First-principles data

| compound | symmetry | case | theory | remark | result |
|---|---|---|---|---|---|
| Al/GaN(10-10) (single adatom, bare surface) | - | - | HSE06//r²SCAN+rVV10 | the same calculation in r2SCAN+rVV10 missed its lab check on barriers | Ed (hopping, easiest direction) 0.321 eV |
| V_O with added S near the a-SiO2/a-InGaZnO4 interface (model 2) | - | z = 2.3 Å into amorphous InGaZnO4, with z = 0 at interface 1 | HISS | one site in one model; not checked against measurements | detachment energy of sulfur as a free atom, with the charge state staying at +1 3.08 eV |
| HF-mediated Ge–O bond scission in the GeO2 model cluster GeF3-OGe(OH)3 in water | - | with 3 extra explicit water molecules and 1 M etchant, via an associative route | ωB97M-V/SMD//B3LYP-D4 | this method missed its lab check | ΔG of TS5 (Ge–O cleavage) vs. separated reactants at 25 °C -20.4 kJ/mol; Gibbs energy ΔG of the post-reactive complex relative to the reactants at infinite separation (25 °C) -57.7 kJ/mol |
| amorphous InGaZnO4 (a-InGaZnO4) | - | Ga atom (bonded to 5 O; 3.53 Å from the defect) at an O vacancy holding one H (charge -1; as H on metal; the missing O was bonded to 2 Ga and 1 Zn; nearest metals In at 2.0 Å, In at 2.1 Å, In at 2.4 Å, Ga at 2.8 Å and Ga at 3.5 Å) | HSE06 on r²SCAN geometries | such values missed their lab check; a learned potential made the glass; it may ionize in a larger cell; metals trap two of the electrons, and in HSE06 such forms are almost never as stable as charge +1 | ⁷¹Ga NMR quadrupolar coupling parameter C_Q 30.8 MHz |
| cubic Cu | Fm-3m, no. 225 | atomic S adsorbate on the (100)-oriented surface, step-site S bonded to 2 step-edge Cu plus 1 step-bottom Cu, non-reconstructed (9 -1 1) slab, steps ∥ [011], 11.4 Å terraces, 7.6 Å of step per adsorbate | DFT (PBEsol) | not checked against measurements; on a coarse k-mesh; may be a saddle | site energy referenced to the most favourable position at the step 0.55 eV |
| silyl-transfer reaction InCl3 + SiH4 → In(SiH3)Cl2 + HCl in the gas phase | - | - | ωB97M-V//ωB97X-D3(BJ) | - | Eckart-barrier tunneling enhancement factor at the highest saddle point at 100 °C 3; Eckart-barrier tunneling enhancement factor at the highest saddle point at 200 °C 1.9; Eckart-barrier tunneling enhancement factor at the highest saddle point at 300 °C 1.5; Eckart-barrier tunneling enhancement factor at the highest saddle point at 400 °C 1.4 |
| 2×1-reconstructed clean Si(001) | - | reaction SiHCl3(g) → SiCl3* + H* (dissociative adsorption) at the two atoms of one dimer (bare Si and bare Si), surface supercell of 2.36 nm² | r²SCAN+rVV10 | - | ΔE_ZPE of the intrinsic activation barrier (adsorbed state → TS) -0.03 eV; ZPE correction to the transition state energy, referenced to the separated reactants -0.02 eV; ZPE correction to the adsorption energy of the unreacted adsorbed state 0.01 eV; change in the product's energy relative to the separated reactants on including ZPE 0.02 eV |
| antipolar Pbca Hf0.5Zr0.5O2 (100) slab in vacuum (6 cation layers) | - | +1.5% equibiaxial strain, adsorbate-free, plane-by-plane Hf/Zr alternation, hkl relative to a 10.0 × 5.2 × 5.1 Å cell | r²SCAN+rVV10 | this method missed its lab check | bulk-referenced out-of-plane strain between cation planes 1 and 2 (labeled from the surface, two-face average) -2.4 %; bulk-referenced out-of-plane strain between cation planes 2 and 3 (labeled from the surface, two-face average) 0.2 %; bulk-referenced out-of-plane strain between cation planes 3 and 4 (labeled from the surface, two-face average) -0.2 % |
| CH3NCCH2_ads on ruthenium (10-11) | - | - | r²SCAN+rVV10//rev-vdW-DF2 | the same calculation in rev-vdW-DF2 missed its lab check | adsorption energy E_ads (negative = bound) -3.83 eV; formation energy referenced to gas-phase CH4, NH3 and H2 1.86 eV |
| β-Si3N4(0001) covered with NH2 (6.0 nm⁻²) and NH (6.0 nm⁻²) | - | band of the antisymmetric N-H stretch of NH2 bonded to Si (one mode per cell) at the reacting site before the step N-HfCl3* + NH3 → N-HfCl2(NH2)* + HCl (earlier: HfCl4 binds at N-H and loses Cl as HCl), simulation cell of 1.5 nm² | DFT (PBEsol) | - | bond length averaged over the stretching bonds 1.019 angstrom |
| F⁻ attack on a GeH3-SnH3 cluster representing GeSn with Ge–Sn bond rupture in aqueous medium | - | 1 M etchant, +3 explicit H2O, direct reaction, no adduct formed | LC-ωPBE-D3(BJ)/SMD//B3LYP-D4 | this method missed its lab check | G(reactant complex) − G(separated reactants) at 25 °C 33.3 kJ/mol; Gibbs energy of the first transition state relative to the separated reactants (Ge-F forms, Ge-O forms and Ge-Sn breaks, 25 °C) 139.8 kJ/mol; relative Gibbs energy ΔG of the intermediate (bond cleaved, incoming group bound to the central atom, 25 °C, separated reactants as zero) 125.9 kJ/mol; Gibbs free energy change from the isolated reactants to the second transition state (hydrogen transfer) at 25 °C 155.5 kJ/mol; Gibbs energy ΔG of the post-reactive complex relative to the reactants at infinite separation (25 °C) 81.7 kJ/mol |
| Ti/2H-MoS2 (adatom on a free-standing monolayer, εxx = εyy = +4%) | - | - | hybrid DFT (HSE06) | such values missed their lab check | trap level Et − Ev (+1/0) 0.74 eV; trap depth Ec − Et (+1/0) 0.55 eV; vacuum-referenced (+1/0) charge transition level -5.42 eV |
| BuOH adsorbed on amorphous SiO2 with 4.1 OH per nm² | - | non-dissociative adsorption, θ = 0.69 nm⁻² | r²SCAN+rVV10 | one small patch, and a learned potential made the glass; the surface is metastable, as it has a lower form | adsorbate net charge from Bader analysis 0.05 e; shift in the local vacuum level above the surface upon adsorption -0.16 eV |
| CH2CHCH2* → CH2CH* + CH2* step on the Si-terminated PtSi(011) surface, indexed with b < a < c | - | - | rev-vdW-DF2 | this method missed its lab check | activation barrier relative to the adsorbed reactant 2.09 eV |
| Si-Ge oxidation reaction of SiH3-GeH3 (a molecular model of SiGe) with aqueous peroxyacetic acid | - | 3 additional explicit water molecules, 1 M etchant, single-step oxidation | ωB97M-V/SMD//B3LYP-D4 | this method missed its lab check; ωB97M-V's barriers for Ge and SiGe are far above those from measured etch rates | gas-phase electronic contribution to the activation free energy at 25 °C 103.1 kJ/mol; implicit-solvent correction to the activation free energy at 25 °C -36.6 kJ/mol; contribution of the zero-point energy change to the free energy of activation at 25 °C 0.5 kJ/mol; thermal enthalpy correction to ΔG‡ (excluding ZPE) at 25 °C 0.4 kJ/mol; -TΔS term in the Gibbs free energy barrier at 25 °C 47.5 kJ/mol |
| orthorhombic SrPdIn | Pnma, no. 62 | geometry optimized at the r²SCAN level, axis convention b < a < c | LAK + Boltzmann transport with a constant mean free path | not checked against measurements | relative resistivity change in a transverse magnetic field (orbital effect, averaged over three axes, B times mean free path of 100 T nm) 3.1 %; relative resistivity change in a transverse magnetic field (orbital effect, averaged over three axes, B times mean free path of 1000 T nm) 76 %; longitudinal orbital magnetoresistance Δρ/ρ at Bℓ = 100 T nm, averaged over three axes 1.5 %; longitudinal orbital magnetoresistance Δρ/ρ at Bℓ = 1000 T nm, averaged over three axes 26 % |
| adsorbate-free amorphous Al2O3 | - | reaction Al(hfac)2* + Hhfac(g) → Al(hfac)3* + H* (on O) at a top Al atom (originally bonded to 3 O), cell area 1.11 nm² | r²SCAN+rVV10 | not checked against measurements; a state may be metastable; crowded by its periodic images; one patch of a glass that a learned potential made | energy change on ligand uptake -1.53 eV |
| ZrF4 (β polymorph), (100) surface | - | ligand transfer F* + SiCl4 → Cl* + SiFCl3, which hands Cl to a top Zr atom (originally bonded to 6 F), cell area 1.54 nm² | r²SCAN+rVV10 | this method missed its lab check on barriers | activation barrier relative to the adsorbed state 0.84 eV; saddle-point energy relative to the separated reactants 0.28 eV; reverse barrier from the adsorbed products 1.00 eV; overall barrier height with desorption, max(Ej − Ei) for state j after state i 0.84 eV |
| reaction Ta(CH3)3Cl2* + AlI3* → Ta(CH3)3Cl* + AlClI3* on the Al-terminated Al3Ta(110) surface | - | - | harmonic transition-state theory on rev-vdW-DF2 | this method missed its lab check on barriers; a bond is so stretched that an adsorbate may be little more than its pieces; no saddle was found on the path; further bonds break past the saddle | common logarithm of the rate constant of the back reaction in s⁻¹ per site, at 300 °C and unit coverages 1.2 |
| wz-GaN:Zn,Ti with 4.17% Zn and 4.17% Ti as percentages of all cation sites | - | fully relaxed, single Ga44Zn2Ti2N48 SQS | hybrid DFT (HSE06) | not checked against measurements | ε11^S (static, ⊥ c) 9.66; c-axis static dielectric constant, strain-clamped 10.90 |
| amorphous mixed oxide of indium, gallium and zinc in the atomic proportions 4:2:3 | - | O atom (bonded to 1 In, 1 Ga and 2 Zn; 3.82 Å from the defect) at interstitial H (charge +1; as a hydroxyl; nearest metals Zn at 2.4 Å, Zn at 2.5 Å, Zn at 2.6 Å, In at 2.8 Å and In at 3.6 Å) | DFT (r2SCAN) | not checked against measurements; a learned potential made the glass; includes a lasting rearrangement of the glass; without the cell's charged background, about 0.2 eV higher per unit of positive charge; with the core hole its sign may differ | initial-state O 1s core-level binding energy shift relative to the O average in the defect-free film 0.06 eV; initial-state oxygen 1s core-electron binding energy minus that of the same atom without the defect -0.10 eV |
| tetragonal MoSi2 | I4/mmm, no. 139 | unsupported (001) film with a thickness of 0.78 nm, made, 6 atomic planes, both sides ending in Si 1.29 Å above the adjacent Mo plane as cut, ordered N overlayer adsorbed on the upper side at 9.7 atoms nm⁻², current in the [010] direction at 300 K | RPBE on rescaled r²SCAN geometries | not checked against measurements | ballistic conductance per unit width at E − EF = -0.2 eV 2.57 G₀/nm; ballistic conductance per unit width at E − EF = -0.1 eV 3.85 G₀/nm; ballistic conductance per unit width at E − EF = +0.1 eV 6.17 G₀/nm; ballistic conductance per unit width at E − EF = +0.2 eV 5.97 G₀/nm |
| EI fragmentation ZrCl(NH2) + e⁻ → [NH2]⁺ + ZrCl + 2e⁻ (gas phase) | - | - | ωB97M-V//ωB97X-D3(BJ) | not checked against measurements; a ground state's spin is unsure | 0 K thermochemical threshold energy 15.56 eV |
| pair of neutral Cr and La atoms in vacuum | - | stationary Cr atom bombarded by La at the stated lab energy, classical treatment, repulsive wall only, lowest state found | scalar-relativistic r²SCAN | not checked against measurements | nuclear stopping cross-section Sn(E) at E = 367 eV 608 eV Å²; nuclear stopping cross-section Sn(E) at E = 1101 eV 1170 eV Å²; nuclear stopping cross-section Sn(E) at E = 3671 eV 2150 eV Å²; nuclear stopping cross-section Sn(E) at E = 11014 eV 3420 eV Å² |
| gas-phase reaction Si(OH)2 → Si(OH) + OH | - | - | a collision-limit estimate on CCSD(T)//PBE0-D3(BJ) | not checked against measurements | upper limit of log10 k∞ (k∞ in s⁻¹) at 200 °C -39.7; upper limit of log10 k∞ (k∞ in s⁻¹) at 300 °C -29.7; upper limit of log10 k∞ (k∞ in s⁻¹) at 400 °C -22.7 |
| gas-phase dissociative ionization e⁻ + ScH(NHMe)2 → ScH(NHMe) + NHMe⁺ (rearranged) + 2 e⁻ | - | - | B2GP-PLYP-D3(BJ)//ωB97X-D3(BJ) | not checked against measurements | 0 K thermochemical threshold energy 10.09 eV |
| a single Rh adatom on W(110) | - | - | transition-state theory on RPBE with r²SCAN+rVV10's prefactor | the same calculation in r2SCAN+rVV10 missed its lab check on barriers | hop frequency per pathway in the easiest direction at 25 °C 3.2 s⁻¹; hop frequency per pathway in the easiest direction at 100 °C 720 s⁻¹; hop frequency per pathway in the easiest direction at 250 °C 340000 s⁻¹; hop frequency per pathway in the easiest direction at 400 °C 1e+07 s⁻¹ |
| amorphous ternary oxide containing indium and gallium in a mole ratio of 1 to 2 | - | Ga atom (bonded to 5 O; 2.93 Å from the defect) at interstitial H (charge -1; as a hydroxyl; nearest metals Ga at 2.3 Å, Ga at 2.5 Å, In at 2.7 Å, Ga at 2.9 Å and In at 3.1 Å) | DFT (r2SCAN) | such values missed their lab check; a learned potential made the glass; metals trap two of the electrons, and in HSE06 such forms are almost never as stable as charge +1 | ⁷¹Ga NMR quadrupolar coupling parameter C_Q -32.6 MHz; electric-field-gradient (EFG) asymmetry η 0.61 |
| the gas-phase reaction Cr(hfac)3 → Cr(hfac)2 + hfac | - | hfac: hexafluoroacetylacetonato | a collision-limit estimate on ωB97M-V//PBE0-D3(BJ) | not checked against measurements | upper limit of log10 k∞ (k∞ in s⁻¹) at 200 °C -14.2; upper limit of log10 k∞ (k∞ in s⁻¹) at 300 °C -7.8; upper limit of log10 k∞ (k∞ in s⁻¹) at 400 °C -3.3 |
| H-transfer step from adsorbed CH3NH2 to the Ir(111) surface, CH3NH2* → CH2NH2* + H* | - | - | rev-vdW-DF2 | this method missed its lab check | activation barrier relative to the adsorbed reactant 0.90 eV; energy of the activated complex relative to the reactant in the gas phase -0.63 eV |
| rutile-phase TiO2 containing 2 Al in place of Ti and 1 vacant O site per 8 formula units | - | lowest arrangement found, (101) film strained 50% of the way to the lattice of IrO2, space group P1, the ideal rutile cell's axes, single domain at 0 K and fixed strain | DFT (PBEsol) | the same calculation in r2SCAN+rVV10 missed its lab check; undoped rutile TiO2 comes out much too soft | min. principal dielectric constant (static) 28.6; middle eigenvalue of the static dielectric tensor 29.8; largest eigenvalue of the static dielectric tensor 79.2 |
| pair of neutral Ar and Lu atoms in vacuum | - | lowest-energy state found, zero impact parameter, as a function of c.m. collision energy | scalar-relativistic MP2 | not checked against measurements | minimum interatomic separation R_min in a collision at 1000 eV 0.588 angstrom |